Simulation summary

[PBE0-D3(BJ)//ωB97X-D3(BJ)] gaseous Hdmae, name: 2-dimethylaminoethanol: IE_v = 8.63 eV, ionization energy (adiabatic) = 7.44 eV
[r²SCAN+rVV10//rev-vdW-DF2] the reaction Mo(CO)4* → Mo(CO)3* + CO* on Si-terminated tetragonal MoSi2(112) (remark: the same calculation in rev-vdW-DF2 missed its lab check): transition-state energy relative to the adsorbed reactant = 1.06 eV